Crystal, Symmetry, Case, Functional, Remark, Result, measured
Pt8LaCa3, No. 8, "Sr_Ca center (next to 4 Ca and 12 Pt), substitution level 1/9", DFT-PBEsol, -, substitution energy 0.27 eV, -
Mg4Pt5Al, P4/mmm, "Zn substituting for Al, 1 in 4", r2SCAN+SOC, doubtful: it includes the strain energy of another functional's geometry, substitution energy 0.91 eV, -
NdCo2B2, I4/mmm, "(100) surface, 3.5 Å film", rMS-RPBEl, doubtful, work function 2.59 eV, -
Pd2Ni2Pt4Mg, No. 44, -, hybrid DFT (HSE06), -, computed band gap 0.00 eV, -
Ga2S5, No. 87, -, DFT-PBEsol, -, mean electron mass 0.26 electron masses, -
Nb2TiK3O9, No. 164, "neutral v_O center (next to 2 Nb), pure-element reservoirs, 30-atom supercell", DFT-PBEsol, -, defect formation energy 0.20 eV, -
Rb2Na3Br5, C2/m, "(010) surface, 8.9 Å film", HSE12s, -, ionization potential 6.43 eV, -
Ru6Al5P, Immm, -, hybrid DFT (HSE06), -, density of states within about 0.4 eV of the Fermi level 0.414 states/eV per atom, -
B-tantalum pentoxide, No. 15, "Mo_Ta center, with 25% molybdenum", DD-r2SCANH, doubtful, computed widest gap near the Fermi level 2.209 eV, undoped Ta2O5 (phase not stated): band gap = 4.0 eV
In6N5As, No. 8, "neutral As_N center (site 2 of 3), pure-element reservoirs, 36-atom supercell", hybrid DFT (HSE06), doubtful: it includes the strain energy of another functional's geometry, defect formation energy 0.62 eV, -
Ti2Pd2InSb, Fdd2, "neutral Ti interstitial, 24-atom cell, from the pure elements", DFT-PBEsol, -, defect formation energy 0.49 eV, -
chalcopyrite GaInAs2(110) surface, -, film 8.3 angstroms in thickness, HSEsol, -, computed smallest direct gap 1.641 eV, "bulk Ga0.5In0.5As (alloy, F-43m): band gap = 0.75 eV"